formula  space group  system  functional  remark  result
NbP (niobium phosphide)  No. 109  freestanding 0.67 nm thick membrane with (100) surface orientation, made, slab of 4 atomic layers, ordered N adlayer (2.6 atoms/nm²) on the top surface, 300 K, transport along [001]  PBEsol + non-self-consistent spin-orbit coupling on rescaled r2SCAN geometries  not checked against measurements; functionals differ widely on its moments  ballistic conductance per width 2.36 G₀/nm; ballistic conductance per cross-sectional area 0.275 ×10¹⁵ S/m²; ratio to the bulk's ballistic conductance per area 11.0; ratio to the bulk's conductivity (at the same constant relaxation time) 6.78; ratio to the clean film's ballistic conductance (along the same crystal direction) 1.03
gas-phase abstraction reaction of TaCl5 with GeH3 to give TaCl4 and GeH3Cl  -  -  transition-state theory with Eckart tunneling on PW6B95-D3(BJ)//ωB97X-D3(BJ)  not checked against measurements; overstated, as the saddle lies below the reactants; strong spin-orbit coupling is left out  log10 of the rate constant in cm³ molecule⁻¹ s⁻¹ (100 °C, high-pressure limit) -9.8; log10 of the rate constant in cm³ molecule⁻¹ s⁻¹ (200 °C, high-pressure limit) -10.4; log10 of the rate constant in cm³ molecule⁻¹ s⁻¹ (300 °C, high-pressure limit) -10.9; log10 of the rate constant in cm³ molecule⁻¹ s⁻¹ (400 °C, high-pressure limit) -11.3
the reaction cyclo[CH(O)CHCHCHCH]* → cyclo[CCHCH(O)CHCH]* + H* on Ir(100)  -  -  r2SCAN+rVV10//rev-vdW-DF2  not checked against measurements  reaction energy (each species adsorbed separately) 0.24 eV
NiSi(010) surface step CH3NCHC(CH2)OH(ad) → CH3NCHC(CH2)O(ad) + H(ad) (Ni/Si-terminated, cell edges b < a < c)  -  -  RPBE//rev-vdW-DF2  -  activation barrier from the adsorbed reactant 0.37 eV; energy of the transition state relative to the gas-phase reactant -0.86 eV